Simulation summary

the reaction Cu(acac)2* → Cu(acac)* + acac* on Al-terminated θ-CuAl$_{2}$(001) precovered with 1.6 CH$_{3}$CH(CH$_{2}$)CH$_{3}$ per nm² (1.83 nm² cell, acac: acetylacetonate) was studied in harmonic transition-state theory on rev-vdW-DF2 (remark: this method missed its lab check on clean surfaces' barriers; the surface itself rearranges; a bond is so stretched that an adsorbate may be little more than its pieces; the layer rearranges into a lower form than its reference; an adsorbed state may be short-lived; it may split as it lands; counts from the reactant's rearranged layer; may be too fast, as any rise to the separated fragments isn't counted), where its lg(k$_{fwd}$/s⁻¹) at 200 °C equals 12.0, its lg(k$_{fwd}$/s⁻¹) at 300 °C equals 12.1 and its lg(k$_{fwd}$/s⁻¹) at 400 °C equals 12.2.

Within harmonic transition-state theory on RPBE//rev-vdW-DF2, the reaction Ir(EtCp)(chd)* + O* → Ir(chd)* + cyclo[C(CH2CH3)(O)CHCHCHCH]* on Ir(100) (chd: 1,3-cyclohexadiene) (remark: an adsorbed state has a lower form, perhaps behind a barrier; DFT didn't follow the whole path) is found to have a log10 of the forward rate constant in site⁻¹ s⁻¹ at 200 °C and unit coverages of 5.8, a log10 of the forward rate constant in site⁻¹ s⁻¹ at 300 °C and unit coverages of 6.9 and a log10 of the forward rate constant in site⁻¹ s⁻¹ at 400 °C and unit coverages of 7.7.